First-principles data

DFT (r2SCAN) run on In₂Cu₂Sn(0 0 1) surface (C2/c), d_slab = 5.7 Å finished: DOS within ~0.2 eV of E_F = 0.404 states/eV per atom